DFT results

Task: estimate the r2SCAN meta-GGA result for O interstitial (O_i) near the interface, o-Hf$_{0.5}$Zr$_{0.5}$O$_2$(100) on a-SiO$_2$ (0.4 Å into the orthorhombic Hf0.5Zr0.5O2 from interface 2, bonded to 1 Hf + 1 Si + 1 Zr at charge +2, bonded to 1 Hf + 1 Si + 1 Zr at charge -2) (remark: one site in one model; a metastable level in HSE06; the defect moves or rebonds away from this site; the same calculation in HSE06 missed its lab check).
Answer: position of the 0/-1 level above the valence-band top of orthorhombic Hf$_{0.5}$Zr$_{0.5}$O$_2$ 2.37 eV and position of the -1/-2 level above the valence-band top of orthorhombic Hf$_{0.5}$Zr$_{0.5}$O$_2$ 0.88 eV

Q: What does r2SCAN+rVV10 on rescaled rev-vdW-DF2 geometries give for sulfur outdiffusion at the rhodium (100) surface (areal density 1.7 S nm⁻², outward hop from the lowest-energy site between 2.15 and 4.3 Å deep to the lowest-energy on-surface site) (remark: not checked against measurements; the saddle leads to a state with a displaced host atom)?
A: The overall activation energy (no ZPE) is 0.37 eV.

Q: What does r2SCAN meta-GGA give for MgZnO$_2$ (Pmc2₁) with 12.5% Al substitution for Mg (2.6×10²¹ cm⁻³) (ordered alloy, periodic array of neutral dopants, at the undoped r2SCAN lattice, site symmetry m) (remark: not checked against measurements)?
A: The average bond length around Al is 1.794 angstrom, the distance from Al to its closest neighboring atom is 1.792 angstrom, the longest Al nearest-neighbor bond length is 1.796 angstrom, the displacement of the Al atom from its ideal lattice site is 0.02 angstrom and the mean NN distance d$_{NN}$ of the replaced atom (undoped host) is 1.964 angstrom.

Task: estimate the collision-limit rate theory on PW6B95-D3(BJ)//ωB97X-D3(BJ) result for the gas-phase ligand-exchange reaction Sc(CH$_3$)Br$_2$ + Al(CH$_3$)$_3$ → Sc(CH$_3$)$_2$Br + Al(CH$_3$)$_2$Br (remark: not checked against measurements; no saddle was found, and the real rate may be far lower; the pair may be trapped as a complex).
Answer: log10 of an upper limit on the rate constant (cm³ molecule⁻¹ s⁻¹) at 100 °C in the high-pressure limit -16.9, log10 of an upper limit on the rate constant (cm³ molecule⁻¹ s⁻¹) at 200 °C in the high-pressure limit -15.0, log10 of an upper limit on the rate constant (cm³ molecule⁻¹ s⁻¹) at 300 °C in the high-pressure limit -13.8 and log10 of an upper limit on the rate constant (cm³ molecule⁻¹ s⁻¹) at 400 °C in the high-pressure limit -13.0